{"formula": "MoPt2Ge3", "sg": "No. 26", "case": "(110) surface, 10.1 Å film", "xc": "PBEsol", "D(E) averaged from about 0.2 eV below to about 0.2 eV above EF [states/eV per atom]": 0.434}
{"formula": "ZrAg5", "sg": "No. 12", "case": "(110) surface, 11.0 Å film", "xc": "SCAN+rVV10", "D(E) averaged from about 0.2 eV below to about 0.2 eV above EF [states/eV per atom]": 0.477}
{"formula": "TiNbCN", "sg": "No. 109", "case": "(110) surface, 4.6 Å film", "xc": "PBEsol", "D(E) averaged from about 0.2 eV below to about 0.2 eV above EF [states/eV per atom]": 0.496}
{"formula": "Y2Rh2Zn", "sg": "No. 71", "case": "(010) surface, 11.6 Å film", "xc": "HSE06", "D(E) averaged from about 0.2 eV below to about 0.2 eV above EF [states/eV per atom]": 0.377}
{"formula": "Ni2SnSb", "sg": "No. 59", "case": "(100) surface, 11.9 Å film", "xc": "r2SCAN+rVV10", "D(E) averaged from about 0.2 eV below to about 0.2 eV above EF [states/eV per atom]": 0.564}
{"formula": "ZrNb2N", "sg": "P4/nmm", "xc": "HSE06", "D(E) averaged from about 0.2 eV below to about 0.2 eV above EF [states/eV per atom]": 0.515}
{"formula": "La2PdNiSb2", "sg": "P-6m2", "xc": "HSE06", "D(E) averaged from about 0.2 eV below to about 0.2 eV above EF [states/eV per atom]": 0.279}
{"formula": "Ti6CoCu5", "sg": "Cmm2", "case": "(010) surface, 19.4 Å film", "xc": "optPBE-vdW", "D(E) averaged from about 0.2 eV below to about 0.2 eV above EF [states/eV per atom]": 0.698}
{"formula": "Mg2Rh3Si", "sg": "Cmmm", "case": "(010) surface, 6.3 Å film", "xc": "r2SCAN+SOC", "D(E) averaged from about 0.2 eV below to about 0.2 eV above EF [states/eV per atom]": 0.409}
{"formula": "Sc4SbTe3", "sg": "I4/mmm", "case": "(100) surface, 5.8 Å film", "xc": "LDA", "remark": "doubtful", "D(E) averaged from about 0.2 eV below to about 0.2 eV above EF [states/eV per atom]": 0.710}
{"formula": "Hf2GaN", "sg": "No. 194", "xc": "HSE12", "D(E) averaged from about 0.2 eV below to about 0.2 eV above EF [states/eV per atom]": 0.240}
{"formula": "Pd8AuIn2", "sg": "Immm", "case": "(001) surface, 18.0 Å film", "xc": "r2SCAN+SOC", "D(E) averaged from about 0.2 eV below to about 0.2 eV above EF [states/eV per atom]": 0.585}